We ran r²SCAN on AlLi$_{2}$Pt [F-43m] and found that its density of states within about 0.2 eV of the Fermi energy is 0.324 states/eV per atom and its average Fermi velocity is 9.090 10⁵ m/s.
We ran vdW-DF-cx on a (10-10) film of Hf2Ni4ZnIn (about 7 Å thick, with Pt for the outermost Ni) and found that its density of states within about 0.2 eV of the Fermi energy is 0.743 states/eV per atom.
We ran HSEsol on CoPdGe2Si2 [R3m] and found that its density of states within about 0.2 eV of the Fermi energy is 0.176 states/eV per atom.
When the (10-10) Ni$_{3}$Pd surface [R-3m] (t$_{film}$ = 5.2 Å) is calculated with SOGGA, the density of states within about 0.2 eV of the Fermi energy is 1.768 states/eV per atom, the spin polarization near the Fermi level is -76.47 % and the largest local spin magnetic moment μ$_{spin}$ is 0.832 μB.
When the (10-10) CoNi$_{2}$Ru surface [R-3m] (t$_{film}$ = 6.6 Å) is calculated with GGA-PBEsol, the density of states within about 0.2 eV of the Fermi energy is 1.579 states/eV per atom, the spin polarization near the Fermi level is -39.02 % and the largest local spin magnetic moment μ$_{spin}$ is 1.899 μB.
When the (001) Al$_{3}$V$_{2}$ surface [P4$_{1}$32] (t$_{film}$ = 6.6 Å) is calculated with r²SCAN, the density of states within about 0.2 eV of the Fermi energy is 0.869 states/eV per atom.
We ran r²SCAN on Ag$_{4}$Au$_{5}$ [I4/mmm] and found that its density of states within about 0.2 eV of the Fermi energy is 0.256 states/eV per atom.
When the (110) surface of MnPd3Al4 [P4/mmm] (6.3 Å film) is calculated with r²SCAN, the density of states within about 0.2 eV of the Fermi energy is 0.433 states/eV per atom, the spin polarization near the Fermi level is -5.68 % and the largest local spin magnetic moment μ$_{spin}$ is 3.981 μB.
When the (100) TiAl3-type Pd$_{3}$V surface (t$_{film}$ = 7.6 Å) is calculated with GGA-PBEsol (remark: not the ground state), the density of states within about 0.2 eV of the Fermi energy is 1.009 states/eV per atom, the spin polarization near the Fermi level is 40.77 % and the largest local spin magnetic moment μ$_{spin}$ is 1.273 μB.
We ran r²SCAN on the (0001) AlFe$_{2}$ surface [P-3m1] (t$_{film}$ = 10.2 Å) and found that its density of states within about 0.2 eV of the Fermi energy is 0.646 states/eV per atom, its spin polarization near the Fermi level is -32.28 %, its largest local spin magnetic moment μ$_{spin}$ is 2.807 μB and its orbital contribution to the magnetic moment of the most magnetic element is 0.048 μB.
We ran r²SCAN on Pt7Sn3 [C2/m] and found that its density of states within about 0.2 eV of the Fermi energy is 0.240 states/eV per atom.
When a (001) surface slab of Fe$_{2}$Ni$_{6}$Pd (thickness ≈ 7 Å, indices referred to the ordered cell, Pt substituted for the outermost Ni) is calculated with LDA, the density of states within about 0.2 eV of the Fermi energy is 1.083 states/eV per atom, the spin polarization near the Fermi level is -65.59 % and the largest local spin magnetic moment μ$_{spin}$ is 2.921 μB.
We ran optB88-vdW on a (110) surface slab of ordered Mg$_{0.8}$Zn$_{0.2}$Ag (~9 Å thick, outermost Mg replaced by In) (remark: doubtful) and found that its density of states within about 0.2 eV of the Fermi energy is 0.359 states/eV per atom.
When a (010) film of TiPt2 (about 8 Å thick, with Ag for the outermost Pt) is calculated with WC, the density of states within about 0.2 eV of the Fermi energy is 0.807 states/eV per atom, the spin polarization near the Fermi level is 13.05 % and the largest local spin magnetic moment μ$_{spin}$ is 1.039 μB.
When an ultrathin sheet of NbTe$_{3}$ [Cmcm] (2 layers thick) is calculated with r²SCAN, the density of states within about 0.2 eV of the Fermi energy is 0.414 states/eV per atom.
When the (110) Au$_{6}$CuIn$_{2}$ surface [P4$_{2}$/mnm] (t$_{film}$ = 12.5 Å) is calculated with BEEF-vdW, the density of states within about 0.2 eV of the Fermi energy is 0.327 states/eV per atom.